Computed values

NiSb2O4 (space group P42/mbc), (110) surface, ending in O over Sb and O, from the bulk band edges by HSE06 hybrid DFT → electron affinity 4.00 eV
half-Heusler YPdSb (space group F-43m), (111) surface, ending in half a plane of Y over Pd, from the bulk band edges by r2SCAN meta-GGA → electron affinity 1.99 eV
(110) Ba$_{3}$Zn$_{5}$In$_{2}$O$_{11}$ surface (space group No. 216), outermost layer ZnO$_{2}$ (out of Zn$_{3}$InO$_{6}$), subsurface 2 Ba, O, Zn$_{2}$InO$_{4}$ (out of Zn$_{3}$InO$_{6}$) and Ba$_{2}$Zn$_{4}$In$_{2}$O$_{8}$, from the bulk band edges by r2SCAN meta-GGA → electron affinity 3.06 eV
Sb3AsS6 (space group Pmc21), (010) surface, ending in S over As, S, S and Sb, from the bulk band edges by r²SCAN+rVV10 → electron affinity 5.43 eV
YTa3N6 (space group P21/m), (10-3) surface, ending in N over N and N, from the bulk band edges by HSE06 hybrid DFT → electron affinity 4.66 eV
(110) K$_{2}$PdAs$_{2}$ surface (space group No. 63), outermost layer K, subsurface As, from the bulk band edges by r²SCAN+rVV10 → electron affinity 1.22 eV
(001) CaMgGe$_{2}$O$_{6}$ surface (space group No. 15), outermost layer 2 O, subsurface O, from the bulk band edges by r2SCAN meta-GGA → electron affinity 3.06 eV
Ag2GeO3 (space group P212121), (010) surface, ending in O over O and AgGe, from the bulk band edges by HSE06 hybrid DFT → electron affinity 5.00 eV
(111) Ba$_{2}$TmNbO$_{6}$ surface (space group No. 225), outermost layer half a plane of Tm, subsurface BaO$_{3}$, from the bulk band edges by HSE06 hybrid DFT (remark: 4f levels left out) → electron affinity -0.66 eV
(1$\bar{1}$0) C$_{12}$H$_{10}$Dy$_{2}$O$_{16}$ surface (space group No. 2), outermost layer HO, subsurface H and H, from the bulk band edges by HSE06 hybrid DFT (remark: 4f levels left out) → electron affinity 3.44 eV
(10$\bar{1}$4) 9R-barium ruthenium trioxide surface (space group No. 166), outermost layer 2 O, subsurface Ba, from the bulk band edges by r2SCAN meta-GGA → electron affinity 3.82 eV
(001) Lu$_{2}$WO$_{6}$ surface (space group No. 13), outermost layer half a plane of Lu, subsurface 2 O, from the bulk band edges by r2SCAN meta-GGA → electron affinity 2.94 eV
Y4C3 (space group I-43d), (100) surface, ending in half a plane of C over 2 Y, from the bulk band edges by HSE06 hybrid DFT → electron affinity 2.23 eV
(10$\bar{1}$1) Ba$_{2}$CaTe$_{3}$ surface (space group No. 164), outermost layer half a plane of Ca, subsurface Te, from the bulk band edges by r²SCAN+rVV10 → electron affinity 2.58 eV
(10$\bar{1}$1) CdI2-type magnesium diiodide surface, outermost layer I, subsurface Mg, from the bulk band edges by HSE06 hybrid DFT → electron affinity 3.00 eV
(0001) KCdZn$_{2}$(BO$_{3}$)$_{2}$F surface (space group No. 163), outermost layer half a plane of KF, subsurface Zn, from the bulk band edges by HSE06 hybrid DFT → electron affinity 1.56 eV
KAlH4P4O14 (space group P-1), (-122) surface, ending in H (out of HPO) over HO2 (out of HPO6), HPO, PO4 (out of HPO6), KAl, HPO6, PO (out of HPO) and HPO, from the bulk band edges by HSE06 hybrid DFT → electron affinity 0.17 eV
Cu2CdGeS4 (space group I-42m), (001) surface, ending in half a plane of Cu over 2 S, from the bulk band edges by r2SCAN meta-GGA → electron affinity 4.19 eV
Ag2TeO3 (space group P21/c), (011) surface, ending in O over Te, from the bulk band edges by HSE06 hybrid DFT → electron affinity 2.67 eV
(100) half-Heusler yttrium palladium bismuthide surface (space group No. 216), outermost layer half a plane of Pd, subsurface YBi, from the bulk band edges by HSE06 hybrid DFT → electron affinity 3.26 eV
CuRhSnS4 (space group Imma), (001) surface, ending in 2 S over 2 Sn, from the bulk band edges by r2SCAN meta-GGA → electron affinity 4.56 eV
Zn3GeF8 (space group Cm), (010) surface, ending in Zn3GeF8 over Zn3GeF8, from the bulk band edges by r2SCAN meta-GGA → electron affinity 2.81 eV
(110) vanadium(IV) oxide surface (space group No. 87), outermost layer O, subsurface V, from the bulk band edges by r²SCAN+U → electron affinity 5.44 eV
HgZnSe2 (space group Pna21), (110) surface, ending in Se over Zn, from the bulk band edges by r²SCAN+rVV10 → electron affinity 5.15 eV
(10$\bar{1}$4) RbTbS$_{2}$ surface (space group No. 166), outermost layer S, subsurface RbTb, from the bulk band edges by r²SCAN+rVV10 (remark: 4f levels left out) → electron affinity 2.33 eV
(100) dicalcium germanide surface (space group No. 62), outermost layer Ca, subsurface Ca, from the bulk band edges by r2SCAN meta-GGA → electron affinity 1.82 eV
(001) double perovskite Sr$_{2}$NdSbO$_{6}$ surface, outermost layer O, subsurface 2 Sr, from the bulk band edges by r2SCAN meta-GGA (remark: 4f levels left out) → electron affinity 0.04 eV
(100) Ca$_{2}$TeO$_{5}$ surface (space group No. 15), outermost layer Ca, subsurface 2 O, from the bulk band edges by HSE06 hybrid DFT → electron affinity 0.93 eV
(100) PtSnSe$_{4}$ surface (space group No. 12), outermost layer Se, subsurface Se and PtSn, from the bulk band edges by r²SCAN+rVV10 → electron affinity 4.74 eV
(101) Y$_{2}$Se$_{2}$S surface (space group No. 71), outermost layer YSe, subsurface S, from the bulk band edges by HSE06 hybrid DFT → electron affinity 3.05 eV
(100) KNa$_{2}$BN$_{2}$ surface (space group No. 139), outermost layer KNa$_{2}$BN$_{2}$, subsurface KNa$_{2}$BN$_{2}$, from the bulk band edges by r2SCAN meta-GGA → electron affinity -0.07 eV
(21$\bar{3}$0) wurtzite manganous sulfide surface, outermost layer MnS, subsurface MnS, from the bulk band edges by HSE06 hybrid DFT → electron affinity 2.96 eV